Compound	Space group	Case	Functional	Remark	Result
RbKNaSb	#164	(101̄0) face, 14.6 Å film	HISS	doubtful: the gap is so narrow that the bands may be crossed or inverted	theoretical band gap 0.09 eV
BiIn2SbTe6	Cm	S substituting for Te (site 6 of 6), 1 in 18	rVV10	-	lattice parameter along the a axis 7.600 angstrom; unit-cell edge length b 4.380 angstrom; unit-cell edge length c 20.19 angstrom; average bond length at the dopant site (3 nearest neighbors) 2.649 angstrom; atomic volume change ΔΩ/Ω0 -1.449 %
Ba2Sc2Au2TeSe5	Pm	-	PET-MAD-S 1.6 (machine-learned potential)	-	ΘD (elastic) 215.2 K
AgCd2AlS4	I-42m	Ge substituting for Al, 1 in 4	SevenNet-0 (machine-learned potential)	-	energy of substitution 2.11 eV
bismuth thiobromide	#11	two-dimensional structure, 5 layers	r2SCAN+D3(BJ)	-	electron effective mass m* 0.28 m_e
MgTa₄Rh₅	#123	-	TM	-	average DOS within approximately ±0.4 eV of the Fermi level 0.778 states/eV per atom
CaLaBi6	P4/mmm	Si substituting for Bi (next to 8 Bi and 4 Ca), 1 in 24	LDA	doubtful: it includes the strain energy of another functional's geometry	energy of substitution 1.03 eV
CaRh2GaSi	I4mm	(100) surface, 6.2 Å film	r2SCAN	-	work function φ 4.04 eV
MgVI₄	#10	-	HISS	-	theoretical band gap 4.42 eV
YCu4P2	P42/mnm	-	PBEsol	-	average DOS within approximately ±0.4 eV of the Fermi level 0.285 states/eV per atom; shear modulus (VRH average) 66.87 GPa; Hill-averaged Young's modulus 173.2 GPa; C11 210.0 GPa; C12 119.0 GPa; C13 90.82 GPa
HgZn₄Te₅	#44	(100) face, 6.5 Å film	HSE03	-	theoretical minimum direct band gap 2.156 eV
RbAgBr₃	#87	-	PET-OMat-S (machine-learned potential)	-	E_form -1.02 eV/atom
In2Ga3PAs4	Imm2	(010) surface, 10.2 Å film	HSEsol	-	theoretical minimum direct band gap 1.502 eV
Nb₂IrAl₃	#194	(101̄0) face, 13.4 Å film	r2SCAN	-	work function φ 3.93 eV
Ca₂LaInSeS₃	#6	-	r2SCAN0	-	volume 26.3 Å³/atom
BeTi	Pm-3m	neutral Ti-on-Be antisite, 64-atom cell	PBEsol	doubtful: the moment doesn't fit the electron count, so bands are partly filled on this k-mesh	total magnetic moment per cell 1.147 μB; highest spin moment of any atom 0.520 μB
Ba5SrS3I6	Cm	-	HSE06+D3	-	theoretical band gap 3.76 eV
Sr₆PdNi	#163	neutral antisite Ni on the Pd sublattice, 32-atom cell, from the pure elements	MACE-MPA-0 (machine-learned potential)	-	formation energy E_f 1.41 eV
Ag₂Pd₄Al	#1	-	HSE06	-	theoretical band gap 0.00 eV
RbIF	-	(101) surface slab, about 8 Å thick (on the ordered crystal's own axes), with K for the outermost Rb	r2SCAN	-	ionization potential (IP) 4.69 eV
trimagnesium dinitride	#167	(112̄0) face, 5.4 Å film	LDA	doubtful: it includes the strain energy of another functional's geometry	surface energy per unit area 1.87 J m-2
Ni3Si4	R-3m	(10-11) surface, 9.3 Å film	MACE-MPA-0 (machine-learned potential)	-	surface energy per unit area 1.33 J m-2
Cd2OSe	Cmc21	(100) surface, 3.7 Å film	r2SCAN	-	surface energy per unit area 0.36 J m-2
Mn₂Ga₂Sn	#164	(0001) face, 5.0 Å film	vdW-DF-C09	-	work function φ 4.63 eV